| compound | space group | case | method | remark | result | experiment |
|---|---|---|---|---|---|---|
| ZrRu2Ge | P4/mmm | - | PBEsol | - | C44 91.91 GPa; VRH Poisson's ratio 0.325; longitudinal sound velocity v_l (polycrystalline) 5.797 km/s; polycrystalline shear wave velocity 2.955 km/s; Debye temperature from elastic constants 399.9 K | - |
| trigonal Ba₂TeH₂ | P3̄m1 | at p = 8 GPa | PBEsol | - | volume per atom 23.9 A^3/atom | - |
| orthorhombic Hf₄AuZn | Cmmm | - | PBEsol | - | D(E) averaged from about 0.2 eV below to about 0.2 eV above E_F 0.561 states/eV per atom; VRH shear modulus G 60.54 GPa; E_Hill 157.7 GPa; VRH Poisson's ratio 0.302; longitudinal sound velocity v_l (polycrystalline) 3.928 km/s; polycrystalline shear wave velocity 2.090 km/s | - |
| orthorhombic Na₂AuBi | Cmcm | - | r2SCAN | - | volume per atom 26.7 A^3/atom | - |
| monoclinic Zn₅Se₃STe | Cm | +2% biaxial strain parallel to (001) | GW (G0W0 from HSE06) | - | calculated minimum direct energy gap 2.579 eV | - |
| rhombohedral Ba₂AuP | R3m | - | mBJ | - | electron effective mass m* 0.55 m_e | - |
| tetragonal ScPtZn | I4mm | - | r2SCAN | - | crystal density 10.19 g/cm³; mean nearest-neighbor separation 2.749 Å; a-axis length 3.422 Å; cell length c 8.503 Å; average distance from the Zn site to its 10 nearest neighbors 2.817 Å | - |
| monoclinic Sr₃Ca₂ZnN₃Cl₃ | Cm | - | PBEsol | - | incompressibility 57 GPa | - |
| tetragonal Zr₂NbTe₂ | I4/mmm | - | rVV10 | without LO-TO splitting | highest-frequency Γ mode without LO–TO splitting 217 1/cm | - |
| C38-type manganese aluminum germanide | - | +2% biaxial (110) strain at constant perpendicular cell length | r2SCAN | - | lowest optical phonon frequency at Γ (imaginary shown as negative) 116.3 1/cm | - |
| rhombohedral CaCu₃ | R3̄m | - | PET-OMat-S (machine-learned potential) | - | incompressibility 58 GPa | - |
| monoclinic ZnCd₂Ge₃As₆ | C2 | - | PET-MAD-S 1.6 (machine-learned potential) | - | VRH shear modulus G 29.79 GPa; E_Hill 77.05 GPa; max. Γ phonon freq. (computed cell) 270.0 1/cm; formation energy referenced to the P4̄m2 phases of ZnGeAs₂ and CdGeAs₂ 9.196 meV per atom; VRH Poisson's ratio 0.293; longitudinal sound velocity v_l (polycrystalline) 4.335 km/s | - |
| cubic HfPdAgGa | F4̄3m | - | MACE-MPA-0 (machine-learned potential) | - | lowest optical phonon frequency at Γ (imaginary shown as negative) 96.30 1/cm | - |
| tetragonal In₂GaAlN₄ | I4̄ | - | AM05 | - | electron effective mass m* 0.13 m_e | - |
| orthorhombic dipotassium disulfide (KS) | Immm | - | GLLB-SC | - | calculated minimum direct energy gap 3.960 eV | - |
| trigonal ZrHf₂Se₄Te₂ | P3m1 | - | LDA | doubtful: it includes the strain energy of another functional's geometry | formation energy from the elements -1.16 eV per atom | - |
| monoclinic SiGe | P2₁ | under uniaxial strain of -1% in the [100] direction | Tersoff (force field) | - | volume per atom 19.7 A^3/atom | - |
| AlNbO4 | Pnc2 | - | PBEsol | doubtful | electron effective mass m* 3.02 m_e | - |
| trigonal CsK₂Nb₃O₉ | P3m1 | - | PBEsol | - | incompressibility 105 GPa | - |
| B-type scandium oxide | - | under uniaxial strain of -0.75% in the [001] direction | r2SCAN | - | a-axis length 13.28 Å; unit-cell edge length b 3.195 Å; cell length c 7.936 Å; crystal density 4.149 g/cm³; mean nearest-neighbor separation 2.070 Å; d_min(O–first shell) 2.030 Å | unstrained Sc2O3 (monoclinic, C2/m): density = 4.163 g/cm³ |
| rhombohedral Ti₃Mo₂ | R3̄m | -1% biaxial strain parallel to (0001) | LDA (VWN) | - | D(E) averaged from about 0.2 eV below to about 0.2 eV above E_F 1.311 states/eV per atom | - |
| monoclinic SnGeSi₂O₈ | P2/m | - | PBEsol | - | static refractive index n(0) averaged over directions 2.001 | - |
| rhombohedral SrIn₂SnO₆ | R3̄ | - | r2SCAN | - | volume per atom 15.6 A^3/atom | - |
| orthorhombic Sr₃Fe₂O₅ | Immm | at p = 2 GPa | PBEsol | - | magnetic moment 0.49 μB/atom | - |